formula & space group & case & functional & result \\
\hline
tetragonal ZnBeS2 & I-42d, no. 122 & - & r2SCAN & unit cell dimension a 5.152 Å; unit-cell edge length c 10.13 Å \\
hexagonal Al2CaSi2 & P63/mmc, no. 194 & - & r2SCAN & unit cell dimension a 4.144 Å; unit-cell edge length c 14.20 Å \\
CaLaPdCu & Amm2 & Y substituting for La, 1 in 6 & r2SCAN & unit cell dimension a 4.400 Å; unit-cell edge length b 4.015 Å; unit-cell edge length c 10.95 Å; average nearest-neighbor distance at the 7-coordinate dopant site 3.023 Å; ΔV_atom/V_atom -1.325 % \\
GaInSeTe & - & Sb substitutional on Se in a sheet, site fraction 1/9 & r2SCAN & unit cell dimension a 4.036 Å; height difference Δz between the highest and lowest atoms 5.706 Å; average nearest-neighbor distance at the 3-coordinate dopant site 2.659 Å; relative variation of the area per atom -1.413 % \\
tetragonal Ru2SrGe2 & I4/mmm, no. 139 & - & r2SCAN & unit cell dimension a 4.322 Å; unit-cell edge length c 10.33 Å; crystallographic density D_x 7.487 g/cm³; mean NN distance 2.618 Å; minimum nearest-neighbour distance 2.431 Å \\
monoclinic PdBa4SeI2 & P2/m, no. 10 & - & r2SCAN & unit cell dimension a 8.286 Å; unit-cell edge length b 4.676 Å; unit-cell edge length c 8.767 Å \\
gold & - & substitutional vanadium impurity, site fraction 1/27 & r2SCAN & unit cell dimension a 4.119 Å; average nearest-neighbor distance at the 12-coordinate dopant site 2.880 Å; ΔV_atom/V_atom -0.326 % \\
WRh2Co & - & (100) film, about 8 Å thick ({0001} on the underlying hexagonal axes) & PBEsol & unit cell dimension a 5.332 Å; unit-cell edge length b 9.232 Å; mean NN distance 2.509 Å; height difference Δz between the highest and lowest atoms 6.453 Å \\